r2SCAN+U run on CsCeP₄O₁₂ (space group P2₁) finished: magnetisation = 0.040 T
r²SCAN run on Zr₉C₄O₂ (space group P3̄c1) finished: magnetisation = 0.048 T, spin polarisation at Fermi level = -24 %